[r2SCAN+rVV10] OH-terminated amorphous SiO2 (4.1 OH nm⁻²), reaction O-H* + MoO2Br2 → O-MoO2Br* + HBr at a full inhibitor layer of bis(dimethylamino)dimethylsilane (bound by SiMe2(NMe2)2 + H* → SiC4H12N* + C2H7N; 2.1 per nm²), surface cell area 1.45 nm² (remark: an unconfirmed saddle; one patch of a glass that a learned potential made; the slab has a lower form): Bader charge of the reacting O atom at the transition state = -1.45 e, Bader charge of the reacting H atom at the transition state = 0.36 e, Bader charge of the reacting Mo atom at the transition state = 2.52 e, Bader charge of the reacting Br atom at the transition state = -0.41 e